| Formula | Space group | Functional | Result |
|---|---|---|---|
| Sc2PdGa3 | Fmmm | r²SCAN | palladium electric field gradient (V_zz) 9.36 ×10²¹ V/m²; Pd quadrupolar asymmetry parameter η_Q 0.06; abs(C_Q) for Pd 149 MHz; maximum palladium nuclear quadrupole resonance (NQR) frequency 44.8 MHz |
| CrP₂O₈ | C2/c, monoclinic | r²SCAN | chromium electric field gradient (V_zz) -6.32 ×10²¹ V/m²; Cr quadrupolar asymmetry parameter η_Q 0.54; abs(C_Q) for Cr 22.9 MHz; maximum chromium nuclear quadrupole resonance (NQR) frequency 12.0 MHz; phosphorus electric field gradient (V_zz) 3.31 ×10²¹ V/m²; P quadrupolar asymmetry parameter η_Q 0.43 |
| SrLa4Al4TiO15 | Cmmm | r²SCAN | strontium electric field gradient (V_zz) -0.036 ×10²¹ V/m²; Sr quadrupolar asymmetry parameter η_Q 0.60; abs(C_Q) for Sr 0.266 MHz; maximum strontium nuclear quadrupole resonance (NQR) frequency 0.043 MHz; titanium electric field gradient (V_zz) 1.26 ×10²¹ V/m²; Ti quadrupolar asymmetry parameter η_Q 0.18 |
| Mn₈N | I4/mmm, tetragonal | r²SCAN | nitrogen electric field gradient (V_zz) -0.74 ×10²¹ V/m²; N quadrupolar asymmetry parameter η_Q 0.00; abs(C_Q) for N 0.365 MHz; maximum nitrogen nuclear quadrupole resonance (NQR) frequency 0.273 MHz |
| Ti₂V₄Ga₃C₃ | C2/c, monoclinic | r²SCAN | titanium electric field gradient (V_zz) 1.12 ×10²¹ V/m²; Ti quadrupolar asymmetry parameter η_Q 0.58; abs(C_Q) for Ti 6.70 MHz; maximum titanium nuclear quadrupole resonance (NQR) frequency 1.39 MHz |
| Zr6RuSe2 | P-62m | r²SCAN | ruthenium electric field gradient (V_zz) 16.3 ×10²¹ V/m²; Ru quadrupolar asymmetry parameter η_Q 0.00; abs(C_Q) for Ru 182 MHz; maximum ruthenium nuclear quadrupole resonance (NQR) frequency 54.5 MHz; selenium electric field gradient (V_zz) -6.15 ×10²¹ V/m²; Se quadrupolar asymmetry parameter η_Q 0.00 |
| Y₄Ni₂C₅ | Pmm2, orthorhombic | r²SCAN | nickel electric field gradient (V_zz) 4.78 ×10²¹ V/m²; Ni quadrupolar asymmetry parameter η_Q 0.48; abs(C_Q) for Ni 18.7 MHz; maximum nickel nuclear quadrupole resonance (NQR) frequency 9.71 MHz |
| Au₃SbTe | R3m, rhombohedral | r2SCAN+rVV10 | antimony electric field gradient (V_zz) 46.6 ×10²¹ V/m²; Sb quadrupolar asymmetry parameter η_Q 0.00; abs(C_Q) for Sb 612 MHz; maximum antimony nuclear quadrupole resonance (NQR) frequency 184 MHz; tellurium electric field gradient (V_zz) 24.5 ×10²¹ V/m²; Te quadrupolar asymmetry parameter η_Q 0.00 |
| MnFe | Pmmn, orthorhombic | r²SCAN | manganese electric field gradient (V_zz) -1.11 ×10²¹ V/m²; Mn quadrupolar asymmetry parameter η_Q 0.57; abs(C_Q) for Mn 8.84 MHz; maximum manganese nuclear quadrupole resonance (NQR) frequency 2.51 MHz; iron electric field gradient (V_zz) 4.21 ×10²¹ V/m²; Fe quadrupolar asymmetry parameter η_Q 0.38 |
| ScFe2GeC | Cmcm | r²SCAN | scandium electric field gradient (V_zz) 2.73 ×10²¹ V/m²; Sc quadrupolar asymmetry parameter η_Q 0.08; abs(C_Q) for Sc 14.5 MHz; maximum scandium nuclear quadrupole resonance (NQR) frequency 3.11 MHz; iron electric field gradient (V_zz) 3.18 ×10²¹ V/m²; Fe quadrupolar asymmetry parameter η_Q 0.99 |
| ZrCu₃Zn₉ | C2/m, monoclinic | r²SCAN | zirconium electric field gradient (V_zz) 2.70 ×10²¹ V/m²; Zr quadrupolar asymmetry parameter η_Q 0.60; abs(C_Q) for Zr 11.5 MHz; maximum zirconium nuclear quadrupole resonance (NQR) frequency 3.25 MHz |
| Co₃InGe₂ | P6/mmm, hexagonal | r²SCAN | cobalt electric field gradient (V_zz) -5.02 ×10²¹ V/m²; Co quadrupolar asymmetry parameter η_Q 0.97; abs(C_Q) for Co 51.0 MHz; maximum cobalt nuclear quadrupole resonance (NQR) frequency 9.83 MHz; indium electric field gradient (V_zz) 40.2 ×10²¹ V/m²; In quadrupolar asymmetry parameter η_Q 0.07 |
| Y₂MnCo₂ | Immm, orthorhombic | r²SCAN | cobalt electric field gradient (V_zz) 1.20 ×10²¹ V/m²; Co quadrupolar asymmetry parameter η_Q 0.62; abs(C_Q) for Co 12.2 MHz; maximum cobalt nuclear quadrupole resonance (NQR) frequency 2.52 MHz |
| Nb₆MnRh | Pm3̄, cubic | r²SCAN | niobium electric field gradient (V_zz) 10.9 ×10²¹ V/m²; Nb quadrupolar asymmetry parameter η_Q 0.13; abs(C_Q) for Nb 84.2 MHz; maximum niobium nuclear quadrupole resonance (NQR) frequency 14.0 MHz; manganese electric field gradient (V_zz) 0.00 ×10²¹ V/m²; rhodium electric field gradient (V_zz) 0.00 ×10²¹ V/m² |
| KLiNp₂Br₈ | P1̄, triclinic | r2SCAN+U | potassium electric field gradient (V_zz) -1.39 ×10²¹ V/m²; K quadrupolar asymmetry parameter η_Q 0.76; abs(C_Q) for K 2.03 MHz; maximum potassium nuclear quadrupole resonance (NQR) frequency 1.11 MHz; lithium electric field gradient (V_zz) 0.113 ×10²¹ V/m²; Li quadrupolar asymmetry parameter η_Q 0.30 |
| Zr₂Ru₆C | Fm3̄m, cubic | r²SCAN | zirconium electric field gradient (V_zz) 0.00 ×10²¹ V/m²; ruthenium electric field gradient (V_zz) -5.90 ×10²¹ V/m²; Ru quadrupolar asymmetry parameter η_Q 0.00; abs(C_Q) for Ru 65.7 MHz; maximum ruthenium nuclear quadrupole resonance (NQR) frequency 19.7 MHz; carbon electric field gradient (V_zz) 0.00 ×10²¹ V/m² |
| CaFe₃Si₂O₈(OH) | P2₁/c, monoclinic | r2SCAN+U | calcium electric field gradient (V_zz) 2.81 ×10²¹ V/m²; Ca quadrupolar asymmetry parameter η_Q 0.89; abs(C_Q) for Ca 2.78 MHz; maximum calcium nuclear quadrupole resonance (NQR) frequency 0.544 MHz; hydrogen electric field gradient (V_zz) 3.14 ×10²¹ V/m²; H quadrupolar asymmetry parameter η_Q 0.01 |
| NaB₁₂CP | Ima2, orthorhombic | r²SCAN | sodium electric field gradient (V_zz) 0.73 ×10²¹ V/m²; Na quadrupolar asymmetry parameter η_Q 0.68; abs(C_Q) for Na 1.83 MHz; maximum sodium nuclear quadrupole resonance (NQR) frequency 0.984 MHz; carbon electric field gradient (V_zz) 2.46 ×10²¹ V/m²; C quadrupolar asymmetry parameter η_Q 0.02 |
| andremeyerite BaFe₂Si₂O₇ | - | r2SCAN+U | barium electric field gradient (V_zz) -9.92 ×10²¹ V/m²; Ba quadrupolar asymmetry parameter η_Q 0.53; abs(C_Q) for Ba 56.6 MHz; maximum barium nuclear quadrupole resonance (NQR) frequency 29.6 MHz |
| SrMg₁₁Ag | C2/m, monoclinic | r²SCAN | strontium electric field gradient (V_zz) 1.00 ×10²¹ V/m²; Sr quadrupolar asymmetry parameter η_Q 0.03; abs(C_Q) for Sr 7.38 MHz; maximum strontium nuclear quadrupole resonance (NQR) frequency 1.23 MHz |
| GdYSe₂F₂ | P4mm, tetragonal | r²SCAN | fluorine electric field gradient (V_zz) -0.79 ×10²¹ V/m²; F quadrupolar asymmetry parameter η_Q 0.84 |
| Sr2Ag3Al5 | Ibam | r²SCAN | strontium electric field gradient (V_zz) 2.44 ×10²¹ V/m²; Sr quadrupolar asymmetry parameter η_Q 0.02; abs(C_Q) for Sr 18.0 MHz; maximum strontium nuclear quadrupole resonance (NQR) frequency 3.00 MHz |
| CoPt₃Te₈ | C2/m, monoclinic | r2SCAN+rVV10 | cobalt electric field gradient (V_zz) 2.05 ×10²¹ V/m²; Co quadrupolar asymmetry parameter η_Q 0.20; abs(C_Q) for Co 20.8 MHz; maximum cobalt nuclear quadrupole resonance (NQR) frequency 4.44 MHz |
| Sc₄Hf₄Zr | C2/m, monoclinic | r²SCAN | zirconium electric field gradient (V_zz) 9.44 ×10²¹ V/m²; Zr quadrupolar asymmetry parameter η_Q 0.27; abs(C_Q) for Zr 40.2 MHz; maximum zirconium nuclear quadrupole resonance (NQR) frequency 11.9 MHz |